Computed values

When orthorhombic ZrNBr (Pmmn) is calculated with r²SCAN+D4 (remark: or more), the effective electron mass m$_n$* in the direction of largest mass is 50 m0.

When rhombohedral Ca$_3$Sb$_2$I$_6$ (R$\bar{3}$m) is calculated with r²SCAN (remark: or more), the effective electron mass m$_n$* in the direction of largest mass is 50 m0 and the highest hole effective mass in any crystal direction is 50 m0.

When Sn2P2S6 (R-3) is calculated with r²SCAN+rVV10 (remark: or more), the effective electron mass m$_n$* in the direction of largest mass is 50 m0.

We ran r²SCAN+rVV10 on alpha-ZrNI (remark: or more) and found that its effective electron mass m$_n$* in the direction of largest mass is 50 m0.

We ran r²SCAN on tetragonal Sr$_2$Mn$_2$OSe$_2$F$_2$ (I4/mmm) (remark: or more) and found that its effective electron mass m$_n$* in the direction of largest mass is 50 m0 and its highest hole effective mass in any crystal direction is 50 m0.

When rhombohedral silver zirconium bromide Ag$_2$ZrBr$_6$ (R$\bar{3}$) is calculated with r²SCAN+D4 (remark: or more), the effective electron mass m$_n$* in the direction of largest mass is 50 m0.

When orthorhombic HfZrN$_2$I$_2$ (Pmm2) is calculated with r²SCAN+D4 (remark: or more), the effective electron mass m$_n$* in the direction of largest mass is 50 m0.

When orthorhombic Ba$_2$TaO$_3$N (Immm) is calculated with a calculation of effective masses (r²SCAN on HSE06's structure, without spin-orbit coupling) (remark: or more), the effective electron mass m$_n$* in the direction of largest mass is 50 m0.

When Pb5Bi2S8 (P-3m1) is calculated with r²SCAN+rVV10 (remark: or more), the effective electron mass m$_n$* in the direction of largest mass is 50 m0.

When orthorhombic ZnZrNI$_3$ (Pmmn) is calculated with r²SCAN+rVV10 (remark: or more), the effective electron mass m$_n$* in the direction of largest mass is 50 m0 and the highest hole effective mass in any crystal direction is 50 m0.

When orthorhombic sodium lead lanthanum selenide NaPbLaSe$_3$ (Cmcm) is calculated with a calculation of effective masses (r²SCAN on HSE06's structure, without spin-orbit coupling) (remark: or more), the effective electron mass m$_n$* in the direction of largest mass is 50 m0.

We ran r²SCAN+rVV10 on BaHfN2 (P4/nmm) (remark: or more) and found that its effective electron mass m$_n$* in the direction of largest mass is 50 m0.